Calculated properties

NaAg2Mg2Ga3S8 (P2) by DFT-HSE06 => volume per atom 22 Å³/atom
ScHfVMo3C6 (#188), (11-21) face by DFT-r2SCAN => surface energy 2.6 J/m^2
CsZr2(AsO4)3 (#167) by r2SCAN+rVV10 => elastic shear modulus 39 GPa, elastic modulus 103 GPa
Hg12Zn6MoO17 (#8) by DFT-HSE06 => calculated E_g 0.3 eV
Zr3Hg2CN (R3m), (0001) surface by DFT-r2SCAN (remark: on the first side of (0001), nearest to Hg) => energy barrier for dissociating gaseous H2 on the surface (r²SCAN) 0.54 eV
Ba3SrC6 (#4) by r2SCAN+rVV10 => volume per atom 22 Å³/atom
Ga3AlTa2Sb2O16 (P2) by DFT-r2SCAN => magnetic moment 0.0 μB per atom
Fe2AlB2 (#127) by DFT-r2SCAN => formation energy per atom -0.3 eV/atom
LaAc2V2N6 (I4/mmm) by DFT-r2SCAN => bulk modulus B 152 GPa
BaCuSeF (#129) by the study of doping limits (r2SCAN, against HSE06's band edges) => n-type Fermi-level limit below E_C 1.82 eV
TlIn16Se7S16 (#25) by HSEsol => calculated E_g (with SOC) 1.03 eV, D_calc 4.30 g/cm3, E_hull (compound itself excluded from the hull) 79 meV/atom
Ti2W2AlC3 (#194) by DFT-r2SCAN => bulk modulus B 254 GPa
MgCdAuI5 (C2/m) by r2SCANh => calculated direct band gap 2.81 eV, D_calc 5.25 g/cm3, E_hull (compound itself excluded from the hull) 31 meV/atom
Sc6RuTe2 (#189) by r2SCAN+rVV10 => magnetic moment 0.0 μB per atom
CsAlSnO4 (P21) by DFT-r2SCAN => volume per atom 19 Å³/atom
OsBeSi (#43) by DFT-r2SCAN => magnetic moment 0.0 μB per atom
Zn2SnSiN4 (#7) by DFT-r2SCAN => volume per atom 12 Å³/atom
NaGeSi2As3 (#176) by r2SCAN+rVV10 => formation energy per atom -0.2 eV/atom
TlTa7Mo2N10 (P-6m2) by r2SCAN+rVV10 => volume per atom 11 Å³/atom
Ca4Ta2O9 (P3c1) by DFT-r2SCAN => bulk modulus B 139 GPa
WRu3 (#194) by DFT-r2SCAN => magnetic moment 0.0 μB per atom
Sc2SiS (#63) by DFT-r2SCAN => elastic shear modulus 71 GPa, elastic modulus 173 GPa
Ag7Hg2 (#164) by DFT-r2SCAN => volume per atom 19 Å³/atom
MgAl2Te4 (#39) by DFT-HSE06 => calculated direct band gap 2.41 eV, calculated E_g (with SOC) 2.18 eV
SrIn2O4 (Fd-3m) by r2SCAN (on a learned potential's structures, which DFT didn't relax again where its forces were small, with any size correction from that potential's own relaxations) (remark: here with no correction for the supercell's size) => 3D percolation barrier for interstitial H migration 0.55 eV
WTcIr2 (P4/mmm) by r2SCAN, from the Fermi surface => mean intraband plasma frequency 6.30 eV
Ruddlesden–Popper Sr3Fe2O5F2 by r2SCAN+U => weighted surface energy of the Wulff shape 0.78 J/m^2, fraction of the Wulff shape covered by the predominant {hkl} family 41 %, particle flatness (Wulff model) 1.69, degree of elongation of the equilibrium particle shape 1, energy of formation for a particle 5 nanometres in size -2.764 eV/atom
MgPt7 (#225), neutral Pt vacancy (VPt) by r2SCAN with the RPA's correction => RPA-corrected platinum vacancy formation energy 1.42 eV
PaOI3 (#63) by r2SCAN+rVV10 => D_calc 5.96 g/cm3, E_hull (compound itself excluded from the hull) 49 meV/atom, crystal binding energy relative to isolated atoms 4.66 eV/atom
Y2Zr4C5ClF (#160) by r2SCAN+rVV10 => formation energy per atom -1.5 eV/atom
ErNiAl (#189) by DFT-r2SCAN (remark: 4f moments left out) => magnetic moment 0.0 μB per atom; vs lab value: saturation moment per atom = 2.47 μB (Fe2P type, extrapolated from fields up to 20 kOe)
BN (#187) by DFT-r2SCAN => calculated E_g 4.2 eV; vs lab value: BN (h-BN, P63/mmc): band gap = 6.1 eV